{"compound": "Ga6P3SbAs2", "space_group": "Cm, #8", "method": "r²SCAN+rVV10", "directional harmonic mean hole mass ⟨1/mh*⟩⁻¹ [m0]": 0.200, "alloy formation enthalpy from the Cm parent compounds Ga2PAs and Ga2PSb [meV/atom]": 13.91}
{"compound": "Cs2Ag2HfSe2S2", "space_group": "C2, #5", "method": "EV93", "directional harmonic mean hole mass ⟨1/mh*⟩⁻¹ [m0]": 0.951}
{"compound": "InAl4As4P", "space_group": "R3m, #160", "method": "DFT (r2SCAN)", "directional harmonic mean hole mass ⟨1/mh*⟩⁻¹ [m0]": 0.293}
{"compound": "AgCuHgSiS4", "space_group": "I-4, #82", "method": "DFT (PBEsol)", "directional harmonic mean hole mass ⟨1/mh*⟩⁻¹ [m0]": 0.289, "arithmetic mean of the Voigt and Reuss shear moduli [GPa]": 23.19, "Young's modulus E in the Hill approximation [GPa]": 63.20, "c11 [GPa]": 99.06, "c12 [GPa]": 68.82}
{"compound": "ScInAl2N4", "space_group": "Cm, #8", "method": "TASK", "remark": "doubtful", "directional harmonic mean hole mass ⟨1/mh*⟩⁻¹ [m0]": 0.649}
{"compound": "PbZn3SeTe3", "space_group": "Pmm2, #25", "method": "DFT (r2SCAN)", "directional harmonic mean hole mass ⟨1/mh*⟩⁻¹ [m0]": 0.589}
{"compound": "Ba3Sr3O2S4", "space_group": "Cm", "method": "DFT (PBEsol)", "directional harmonic mean hole mass ⟨1/mh*⟩⁻¹ [m0]": 0.679, "arithmetic mean of the Voigt and Reuss shear moduli [GPa]": 21.79, "Young's modulus E in the Hill approximation [GPa]": 57.27, "highest Γ-point phonon frequency of the simulation cell [cm^-1]": 321.1, "alloy formation enthalpy from the P-3m1 parent compounds Ba3OS2 and Sr3OS2 [meV/atom]": 17.36, "Voigt-Reuss-Hill Poisson ratio ν_VRH": 0.314}
{"compound": "CaAgSI", "space_group": "R-3m, #166", "method": "r²SCAN+D3(BJ)", "directional harmonic mean hole mass ⟨1/mh*⟩⁻¹ [m0]": 1.179}
{"compound": "Sr3Ag2Mg2P4", "space_group": "P-3m1, #164", "method": "DFT (r2SCAN)", "directional harmonic mean hole mass ⟨1/mh*⟩⁻¹ [m0]": 0.169, "arithmetic mean of the Voigt and Reuss shear moduli [GPa]": 41.79, "Young's modulus E in the Hill approximation [GPa]": 101.9, "c11 [GPa]": 131.8, "c12 [GPa]": 41.95}
{"compound": "CsAgH2I4", "space_group": "I422", "method": "MS0", "remark": "doubtful", "directional harmonic mean hole mass ⟨1/mh*⟩⁻¹ [m0]": 0.662}
{"compound": "MgZnRb2F6", "space_group": "Fm-3m, #225", "method": "DFT (r2SCAN)", "remark": "doubtful", "directional harmonic mean hole mass ⟨1/mh*⟩⁻¹ [m0]": 5.021}
{"compound": "Mg3O2Se", "space_group": "Immm, #71", "method": "HLE17", "remark": "doubtful", "directional harmonic mean hole mass ⟨1/mh*⟩⁻¹ [m0]": 0.538}
{"compound": "MgCdZn2S3Se", "space_group": "Cm", "method": "DFT (PBEsol)", "directional harmonic mean hole mass ⟨1/mh*⟩⁻¹ [m0]": 0.401, "arithmetic mean of the Voigt and Reuss shear moduli [GPa]": 22.94, "Young's modulus E in the Hill approximation [GPa]": 61.58, "highest Γ-point phonon frequency of the simulation cell [cm^-1]": 346.7, "alloy formation enthalpy from the Cmm2 parent compounds Cd2Zn2S3Se and Mg2Zn2S3Se [meV/atom]": -0.407, "Voigt-Reuss-Hill Poisson ratio ν_VRH": 0.342}
{"compound": "Nb2S5", "space_group": "C2/c, #15", "method": "r²SCAN+D3(BJ)", "directional harmonic mean hole mass ⟨1/mh*⟩⁻¹ [m0]": 0.402}
{"compound": "In2Se2BrI", "space_group": "Cm, #8", "method": "rVV10", "remark": "doubtful: it relaxed to a cell whose proportions differ from the given one's by over 8%", "directional harmonic mean hole mass ⟨1/mh*⟩⁻¹ [m0]": 0.395, "arithmetic mean of the Voigt and Reuss shear moduli [GPa]": 7.16, "Young's modulus E in the Hill approximation [GPa]": 19.15, "Voigt-Reuss-Hill Poisson ratio ν_VRH": 0.337}
{"compound": "NaBiSSe", "space_group": "R3m, #160", "method": "DFT (r2SCAN)", "remark": "doubtful", "directional harmonic mean hole mass ⟨1/mh*⟩⁻¹ [m0]": 0.791}